DFT results

Q: What does HSE06@PBE give for rutile GeO2(1 0 0) surface (film thickness 6.6 Å)?
A: The electron affinity is 5.8 eV.